Computed values

crystal & case & theory & remark & result \\
\hline
clean tungsten (110) surface & reaction MoCl4* → MoCl3* + Cl* (further dissociation; following MoCl5 → MoCl4* + Cl*; the grafted Mo is bonded to four W of the surface), 1.13 nm² supercell & r2SCAN+rVV10 & a structure isn't fully relaxed & difference in zero-point energy between products and reactants (products minus reactants) 0.00 eV \\
clean Si(001)-(2×1) & reaction C (second layer) + Si (top layer) → C (top layer) + Si (second layer) (direct exchange between the top two layers; the two bonded atoms swap places directly, with no adatom or vacancy to help), 2.36 nm² supercell & r2SCAN+rVV10 & a bare dimer is flat rather than buckled in some state & difference in zero-point energy between products and reactants (products minus reactants) 0.04 eV \\
hydroxylated wurtzite ZnO(0001), with 5.6 bridging OH per nm² & etch step *Zn + *OH + HCl(g) → *Zn-Cl + H2O(g) (HCl turning OH into H2O), 1.08 nm² supercell & r2SCAN+rVV10 & the polar slab has an unscreened field & zero-point energy correction to the reaction energy, from separated reactants to separated products 0.09 eV \\
amorphous SiBCN with 8 at.% H (Si$_{28}$B$_{24}$N$_{54}$C$_8$H$_{10}$ model) & reaction Si-C + HF → Si-F + H-C of one molecule with one Si-C bond, scission of a representative 1.9 Å bond, with 3 N and 1 C around the attacked silicon and 2 B and 2 Si around the leaving carbon, whose other bonds lie 99°, 107° and 119° from it & r2SCAN+rVV10 & the glass is a bond-switching model; other bonds change too; this glass's gap and easiest reactions may be those of defects; the molecule splits at another bond first & reaction-energy zero-point correction ΔZPE (free gas and pristine glass as reference) 0.12 eV \\
fluorinated α-Al$_2$O$_3$(0001) with 15.3×10¹⁴ F/cm² & ligand transfer F* + AlCl(CH3)2 → Cl* + AlF(CH3)2, which hands Cl to a top Al atom (originally bonded to 3 O and 3 F; already with 1 Cl in place of as many F), 1.37 nm² supercell & r2SCAN+rVV10 & a surface atom is also pulled from its site; the product has a lower form & zero-point energy correction to the reaction energy, from separated reactants to separated products -0.03 eV \\
clean Si(001)-2×1 with rebonded SB steps & reaction SiCl2(g) → SiCl2* (addition to dangling bonds; the Si atom bridges the two sites) at two neighbouring rebonded atoms at a step's foot (bare Si and bare Si), 4.73 nm² cell & r2SCAN+rVV10 & a structure isn't fully relaxed; the steps were kept buckled, though a level form with spins is lower in some methods & ZPE contribution to the overall reaction energy, from the separated reactants to the product 0.08 eV \\
(2×2)-O/Ru(0001) with 1/4 ML of O at hcp sites & reaction Ti(NMe2)4 → Ti(NMe2)3* + NMe2* (dissociative adsorption), 1.01 nm² supercell & r2SCAN+rVV10 & other bonds change too & ZPE contribution to the overall reaction energy, from the separated reactants to the product 0.00 eV \\
vitreous TiO$_2$ & reaction Ti-O + H2 → Ti-H + H-O of one molecule with one Ti-O bond, single 1.83 Å bond picked for low TS energy, attacked Ti 6-fold coordinated by O, leaving O 2-fold coordinated by Ti, bond angle at that O 146° & r2SCAN+rVV10 & a learned potential made the glass; other bonds change too; reducing the cations instead may be far more favourable; the attacked bond doesn't fully break & reaction-energy zero-point correction ΔZPE (free gas and pristine glass as reference) 0.24 eV \\
hydroxylated ZrO$_2$ (monoclinic) (001), 7.5 bridging OH/nm^2 & reaction O-H* + O-HfCl3* → (O)2HfCl2* + HCl (later ligand exchange; following O-H* + HfCl4 → O-HfCl3* + HCl; the grafted Hf is bonded to two O and one OH of the surface), 1.07 nm² supercell & r2SCAN+rVV10 & - & ZPE contribution to the reaction energy, taken to the separated products -0.13 eV \\
bare Si0.5Ge0.5(100), with buckled dimers (p(2×2)) & etch step Br2(g) → Br (on 1 Ge) + Br (on 1 Si) (Br2 breaking its Br-Br bond), cell area 1.22 nm² & r2SCAN+rVV10 & one random arrangement of the alloy & ZPE(product) − ZPE(separated reactants) 0.04 eV \\
OH-covered a-SiO$_2$ with 4.1 OH nm⁻² & reaction O-H* + O-ZnMe* → (O)2Zn* + CH4 (later ligand exchange; following O-H* + ZnMe2 → O-ZnMe* + CH4; the grafted Zn is bonded to one O of the surface), 1.45 nm² supercell & r2SCAN+rVV10 & may be largely strain; one patch of a glass that a learned potential made & ZPE contribution to the reaction energy, taken to the separated products -0.04 eV \\
strained Si$_{0.75}$Ge$_{0.25}$(001)-(2×1):H, lattice-matched in plane to Si (−1.0%), with the reaction site excluded from the H coverage & reaction Cl* + H* → HCl(g) (recombinative desorption) at neighbouring atoms of two dimers in one row (Si-Cl and Si-H), 2.36 nm² supercell & r2SCAN+rVV10 & one random arrangement of the alloy & ZPE contribution to the reaction energy, taken to the separated products -0.08 eV \\
SiOCN glass (H atomic fraction 11%, model stoichiometry Si$_{40}$O$_{40}$N$_{18}$C$_{10}$H$_{14}$) & reaction Si-N + HF → Si-F + H-N of one molecule with one Si-N bond, for one typical Si–N bond of length 1.72 Å, Si bound to 2 O and 2 N, departing N bound to 3 Si, Si–N–Si angles of 118° and 118° to this bond & r2SCAN+rVV10 & the glass is a bond-switching model; the attacked bond doesn't fully break & reaction-energy zero-point correction ΔZPE (free gas and pristine glass as reference) 0.13 eV \\
bare palladium (111) facet & etch step Cl2(g) → 2 Cl (each on 3 Pd) (Cl2 breaking its Cl-Cl bond), 1.05 nm² supercell & r2SCAN+rVV10 & r2SCAN+rVV10's magnetism here may be an artefact & ZPE(product) − ZPE(separated reactants) 0.02 eV \\
vitreous Y$_2$O$_3$ & reaction Y-O + H2O → Y-OH + H-O of one molecule with one Y-O bond, at one representative 2.49 Å Y–O bond, attacked Y coordinated by 5 O, leaving O by 4 Y at 102°, 114° and 115° to that bond & r2SCAN+rVV10 & a learned potential made the glass; other bonds change too; the molecule falls apart with no barrier; the attacked bond doesn't fully break & reaction-energy zero-point correction ΔZPE (free gas and pristine glass as reference) 0.11 eV \\
hydroxylated m-HfO$_2$ (001) surface, bridging OH density 7.6 nm⁻² & etch step *Hf + *OH + HCl(g) + H2O(g) → *Hf-Cl + H2O(g) + H2O(g) (HCl turning OH into H2O, with H2O as the proton's relay), 1.06 nm² supercell & r2SCAN+rVV10 & - & zero-point energy correction to the reaction energy, from separated reactants to separated products 0.04 eV \\